Task: estimate the r2SCAN meta-GGA result for Mg8NiAl15O32 (space group R-3m) (remark: the magnetic order is undecided).
Answer: largest atomic moment 0.83 μB, magnetisation 0.02 T and lead of parallel spins over the best other order 0.0 meV per magnetic atom

Task: estimate the r2SCAN meta-GGA result for Ta44VB90 (space group C2/m) (remark: the magnetic order is undecided).
Answer: largest atomic moment 1.16 μB, magnetisation 0.01 T and size of the spin polarisation at Fermi level 2 %

Task: estimate the r²SCAN+rVV10 result for Hg24Cd7TiSe32 (space group Cm) (remark: the magnetic order is undecided).
Answer: largest atomic moment 1.04 μB, magnetisation 0.01 T, size of the spin polarisation at Fermi level 76 % and lead of parallel spins over the best other order 0.0 meV per magnetic atom

Q: What does r²SCAN+rVV10 give for Sc2Mg (space group Cmcm) (remark: the magnetic order is undecided)?
A: The largest atomic moment is 0.32 μB, the magnetisation is 0.17 T, the size of the spin polarisation at Fermi level is 9 % and the lead of parallel spins over the best other order is 2 meV per magnetic atom.